A defect pair of a N-on-O substitution and a Mg-on-Si substitution in alpha-quartz SiO₂ (charge +2, spin 1/2, about C1 symmetry, nucleus: N with 2 O at 1.31 to 1.47 Å, part of the defect and with the most spin) was studied in HSE, where its spin-up minus spin-down p occupation in the atom's PAW sphere equals 0.557 electrons. Within HSE, a defect pair of a H interstitial and a vacant N site in Si₂N₂O (Cmc2₁) (charge +1, spin 1/2, about C1 symmetry, nucleus: O with 2 Si at 1.59 to 1.64 Å, 4.62 Å from the atom with the most spin) (remark: this charge is never the stable one) is found to have a spin-up minus spin-down p occupation in the atom's PAW sphere of 0.026 electrons. Within HSE, an Al-on-Hf substitution in monoclinic HfO₂ (P2₁/c) (charge 0, spin 1/2, about C1 symmetry, nucleus: O with 3 Hf at 2.04 to 2.17 Å, 2.74 Å from the atom with the most spin) (remark: a lower, rearranged state exists) is found to have a spin-up minus spin-down p occupation in the atom's PAW sphere of 0.036 electrons. Within HSE, a defect pair of a H interstitial and a H interstitial in ordered Hf₀.₅Zr₀.₅O₂ (Pc) (polar orthorhombic phase, Hf and Zr in alternate (001) planes, charge -1, spin 1/2, about C1 symmetry, nucleus: O with 2 Zr at 2.05 to 2.18 Å, 1 Hf at 2.10 Å and 1 H at 2.25 Å, 2.18 Å from the atom with the most spin) (remark: this charge is never the stable one) is found to have a spin-up minus spin-down p occupation in the atom's PAW sphere of 0.017 electrons. A defect pair of a vacant O site and a F-on-O substitution in α-Al₂O₃ (charge 0, spin 1/2, about C1 symmetry, nucleus: O with 4 Al at 1.85 to 1.97 Å, 3.37 Å from the atom with the most spin) was studied in HSE, where its spin-up minus spin-down p occupation in the atom's PAW sphere equals 0.012 electrons. A Fe-on-Si substitution in beta-Si₃N₄ (P6₃/m) (charge +1, spin 5/2, about Cs symmetry, nucleus: N with 2 Si at 1.76 Å and 1 Fe at 2.00 Å, 2.0 Å from the atom with the most spin) was studied in HSE (remark: a state with opposed spins is lower; not HSE06's ground state), where its spin-up minus spin-down p occupation in the atom's PAW sphere equals 0.545 electrons.